Calculated properties

amorphous HfOF<sub>2</sub> model, reaction Hf(NMe2)4* → Hf vacancy + Hf(NMe2)4(g) at a top Hf atom (originally bonded to 6 F), 1.39 nm² cell | RPBE//r2SCAN+rVV10 (remark: not checked against measurements; one site of one small amorphous model) | desorption energy of the etch product: -1.86 eV
ScF3(100) at its fivefold site, reaction Sc(OH)2* + F* → Sc vacancy + ScF(OH)2(g) at a top Sc atom (originally bonded to 5 F), 1.62 nm² cell | ωB97M-V//r2SCAN+rVV10 (remark: not checked against measurements; includes a rearrangement of the surface; the vacancy's form may be peculiar to r2SCAN+rVV10) | desorption energy of the etch product: 5.72 eV
(01-12) surface of α-AlF<sub>3</sub> at its hexacoordinate site, reaction AlH3* → Al vacancy + AlH3(g) at a top Al atom (originally bonded to 6 F), 1.92 nm² cell | HSE06-D3(BJ)//r2SCAN+rVV10 (remark: not checked against measurements) | desorption energy of the etch product: 4.23 eV
amorphous ZrF<sub>4</sub> model, reaction Zr(OCH3)2* + 2 F* → Zr vacancy + ZrF2(OCH3)2(g) at a top Zr atom (originally bonded to 6 F), 1.39 nm² cell | r2SCAN+rVV10 (remark: not checked against measurements; one site of one small amorphous model) | desorption energy of the etch product: 3.56 eV
fluorinated rutile SnO<sub>2</sub>(110) (9.3 F/nm²), reaction Sn(N2H4)2* + 4 F* → Sn vacancy + SnF4(N2H4)2(g) at a top Sn atom (originally bonded to 5 O and 1 F), 1.29 nm² cell | rev-vdW-DF2//r2SCAN+rVV10 (remark: not checked against measurements; a state may be metastable; sensitive to the slab's thickness) | desorption energy of the etch product: 3.41 eV
(001) surface of SnF<sub>4</sub>, reaction Sn(NMe3)* + 4 F* → Sn vacancy + SnF4(NMe3)(g) at a top Sn atom (originally bonded to 6 F), 1.65 nm² cell | RPBE//r2SCAN+rVV10 (remark: not checked against measurements) | desorption energy of the etch product: 1.50 eV
HfF<sub>4</sub>(100) surface with one added formula unit of HfF<sub>4</sub>, reaction Hf(NMe2)* + 3 F* → HfF3(NMe2)(g) at the added Hf atom (originally bonded to 6 F), 1.52 nm² cell | ωB97M-V//r2SCAN+rVV10 (remark: not checked against measurements) | desorption energy of the etch product: 2.48 eV
(0001) surface of fluorinated α-Al<sub>2</sub>O<sub>3</sub>, 10.2 F atoms/nm², reaction Al(dmae)3* → Al vacancy + Al(dmae)3(g) (dmae = 2-dimethylaminoethoxide) at a top Al atom (originally bonded to 3 F and 3 O), in a rebuilt form of the surface, 1.37 nm² cell | ωB97M-V//r2SCAN+rVV10 (remark: not checked against measurements; the surface has many rebuilt forms, and lower ones may exist) | desorption energy of the etch product: 7.75 eV
(111) face of β-PbF<sub>2</sub>, reaction PbI* + F* → Pb vacancy + PbFI(g) at a top Pb atom (originally bonded to 7 F), 1.35 nm² cell | r2SCAN+rVV10 (remark: not checked against measurements; may include a rearrangement of the surface; the vacancy's form may be peculiar to r2SCAN+rVV10) | desorption energy of the etch product: 2.94 eV
(-111) face of β-ZrF<sub>4</sub>, reaction Zr(C2H5)4* → Zr vacancy + Zr(C2H5)4(g) at a top Zr atom (originally bonded to 6 F), 1.80 nm² cell | ωB97M-V//r2SCAN+rVV10 (remark: not checked against measurements) | desorption energy of the etch product: 1.44 eV
amorphous GaF3, reaction Ga(Me2amd)3* → Ga vacancy + Ga(Me2amd)3(g) (Me2amd = N,N'-dimethylacetamidinate) at a top Ga atom (originally bonded to 5 F), 1.39 nm² cell | HSE06-D3(BJ)//r2SCAN+rVV10 (remark: not checked against measurements; a state may be metastable; crowded by its periodic images; one site of one small amorphous model) | desorption energy of the etch product: 3.63 eV
(001) surface of CuCl<sub>2</sub>, reaction Cu(OH)* + Cl* → Cu vacancy + CuCl(OH)(g) at a top Cu atom (originally bonded to 4 Cl), 1.67 nm² cell | HSE06-D3(BJ)//r2SCAN+rVV10 (remark: not checked against measurements; a lower magnetic state may exist; its electronic state is in doubt) | desorption energy of the etch product: 3.96 eV
fluorinated monoclinic HfO<sub>2</sub>(-111) surface at a F coverage of 18.3 nm⁻², reaction HfCl4* → Hf vacancy + HfCl4(g) at a top Hf atom (originally bonded to 6 F; already out on the surface, 6.3 Å from its lattice site), in a rebuilt form of the surface, 1.31 nm² cell | ωB97M-V//r2SCAN+rVV10 (remark: not checked against measurements; a state may be metastable; includes a rearrangement of the surface; the surface has many rebuilt forms, and lower ones may exist; the surface is metastable, as it has a lower form) | desorption energy of the etch product: 2.16 eV
(111) surface of CdF<sub>2</sub>, reaction Cd(Me2amd)2* → Cd vacancy + Cd(Me2amd)2(g) (Me2amd = N,N'-dimethylacetamidinate) at a top Cd atom (originally bonded to 7 F), 1.50 nm² cell | HSE06-D3(BJ)//r2SCAN+rVV10 (remark: not checked against measurements; a state may be metastable) | desorption energy of the etch product: 3.84 eV
adsorbate-free hexagonal La<sub>2</sub>O<sub>3</sub>(0001) surface, reaction LaCl3(NH3)2* + 3 H* (on O) → La vacancy holding 3 H + LaCl3(NH3)2(g) at a top La atom (originally bonded to 6 O), 1.20 nm² cell | r2SCAN+rVV10 (remark: not checked against measurements; a state may be metastable) | desorption energy of the etch product: 4.21 eV
bare CoO(100), reaction Co(acnac)2* + 2 H* (on O) → Co vacancy holding 2 H + Co(acnac)2(g) (acnac = 4-iminopent-2-en-2-olate) at a top Co atom (originally bonded to 5 O), 1.42 nm² cell | HSE06-D3(BJ)//r2SCAN+rVV10 (remark: not checked against measurements; a structure isn't fully relaxed; another spin state is close in energy; its electronic state is in doubt) | desorption energy of the etch product: 2.85 eV
(100) surface of LiF, reaction Li(PEt3)* + F* → Li vacancy + LiF(PEt3)(g) at a top Li atom (originally bonded to 5 F), 1.18 nm² cell | ωB97M-V//r2SCAN+rVV10 (remark: not checked against measurements) | desorption energy of the etch product: 3.88 eV
CoF2(110), reaction Co* + 2 F* → Co vacancy + CoF2(g) at a top Co atom (originally bonded to 5 F), 1.25 nm² cell | HSE06-D3(BJ)//r2SCAN+rVV10 (remark: not checked against measurements) | desorption energy of the etch product: 4.17 eV
CuCl(110), reaction Cu(C2H5)* → Cu vacancy + Cu(C2H5)(g) at a top Cu atom (originally bonded to 3 Cl), 1.60 nm² cell | ωB97M-V//r2SCAN+rVV10 (remark: not checked against measurements; the whole slab distorted, so it may not be the real surface) | desorption energy of the etch product: 2.32 eV
(110) surface of ZnF<sub>2</sub>, reaction Zn(OiPr)2* → Zn vacancy + Zn(OiPr)2(g) at a top Zn atom (originally bonded to 5 F), 1.65 nm² cell | r2SCAN+rVV10 (remark: not checked against measurements; a state may be metastable) | desorption energy of the etch product: 4.41 eV
fluorinated anatase TiO<sub>2</sub>(101) carrying 10.3 F/nm², reaction TiI* + 3 F* → Ti vacancy + TiF3I(g) at a top Ti atom (originally bonded to 4 O and 2 F), 1.16 nm² cell | r2SCAN+rVV10 (remark: not checked against measurements) | desorption energy of the etch product: 3.71 eV
bare CaO(100), reaction CaCl2(py)* + 2 H* (on O) → Ca vacancy holding 2 H + CaCl2(py)(g) (py = pyridine) at a top Ca atom (originally bonded to 5 O), 1.37 nm² cell | rev-vdW-DF2//r2SCAN+rVV10 (remark: not checked against measurements; a state may be metastable) | desorption energy of the etch product: 3.77 eV
NiCl<sub>2</sub>(10-14) surface with one added formula unit of NiCl<sub>2</sub>, reaction Ni(OCH3)2* → Ni(OCH3)2(g) at the added Ni atom (originally bonded to 4 Cl), 1.44 nm² cell | ωB97M-V//r2SCAN+rVV10 (remark: not checked against measurements) | desorption energy of the etch product: 2.50 eV
LaCl3(10-10), reaction La(NH2)3* → La vacancy + La(NH2)3(g) at a top La atom (originally bonded to 8 Cl), 1.96 nm² cell | ωB97M-V//r2SCAN+rVV10 (remark: not checked against measurements; a state may be metastable) | desorption energy of the etch product: 5.56 eV
(110) surface of NiF<sub>2</sub>, reaction Ni(OCH3)* + F* → Ni vacancy + NiF(OCH3)(g) at a top Ni atom (originally bonded to 5 F), 1.20 nm² cell | RPBE//r2SCAN+rVV10 (remark: not checked against measurements) | desorption energy of the etch product: 2.44 eV
Fe(110) with a single adatom, reaction FeCl2(CO)* → FeCl2(CO)(g) at the added Fe atom (originally bonded to 4 Fe), 1.44 nm² cell | RPBE//r2SCAN+rVV10 (remark: not checked against measurements; a ligand lies nearer to the terrace than to the adatom; a state may be metastable) | desorption energy of the etch product: 3.12 eV
(01-12) surface of InF<sub>3</sub>, reaction In(CF3COO)* + 2 F* → In vacancy + InF2(CF3COO)(g) at a top In atom (originally bonded to 6 F), 1.17 nm² cell | HSE06-D3(BJ)//r2SCAN+rVV10 (remark: not checked against measurements) | desorption energy of the etch product: 5.07 eV
(100) surface of AgCl, reaction Ag(Me2amd)* → Ag vacancy + Ag(Me2amd)(g) (Me2amd = N,N'-dimethylacetamidinate) at a top Ag atom (originally bonded to 4 Cl), 1.81 nm² cell | r2SCAN+rVV10 (remark: not checked against measurements; the whole slab distorted, so it may not be the real surface) | desorption energy of the etch product: 3.62 eV